Simulation summary

## TiNbSb in I4mm
HSE06 hybrid DFT results
calculated band gap: 0.00 eV

## La$_{3}$FeRu$_{2}$Co$_{6}$ in C2/m
HSE06 hybrid DFT results
calculated band gap: 0.00 eV

## HgZn$_{2}$S$_{2}$Te in P3m1
HISS results
calculated band gap: 1.08 eV

## CaMg$_{2}$Al$_{2}$Se$_{6}$ in P1
HSE06 hybrid DFT results
calculated band gap: 2.87 eV

## RhScBr$_{6}$ in C2
DFT-LDA results
calculated band gap: 1.46 eV

## Fr$_{2}$CdH$_{4}$ in I4/mmm
HISS results
calculated band gap: 2.56 eV

## CsTl$_{2}$I$_{3}$ in P-3m1, on the lattice of CsK2I3
DFT-LDA results
calculated band gap: 2.17 eV

## Pt$_{3}$ZrS$_{5}$Te$_{3}$ in P3m1
r²SCAN+D3(BJ) results
calculated band gap: 0.00 eV

## BaScAgTeSe2 in Cmc2_1
r²SCAN+D3(BJ)-ATM results
calculated band gap: 1.08 eV

## Y$_{2}$ZnNiB$_{2}$N$_{2}$ in P-4m2
WC results
calculated band gap: 0.00 eV

## RbNaLi$_{2}$Te$_{2}$ in P4mm
HSE06 hybrid DFT results
calculated band gap: 2.67 eV

## antiperovskite Ca$_{3}$SnO in Pm-3m, -3% uniaxial strain along [111]
r²SCAN+SOC results
remark: doubtful: the gap is so narrow that the bands may be crossed or inverted
calculated band gap: 0.02 eV

## Sr$_{2}$MgSe$_{3}$ in P-3m1
DD-r²SCANH results
calculated band gap: 3.73 eV

## CClF3 in Cmc21, at 2 GPa
HSE06+D3 results
calculated band gap: 8.80 eV

## FrBe2BO3F2 in R32, +2% biaxial strain in the (0001) plane
DFT (PBEsol) results
calculated band gap: 5.63 eV

## H$_{2}$HgNCl in Pmma, -1% uniaxial strain along [010]
GW (G0W0 from HSE06) results
calculated band gap: 5.12 eV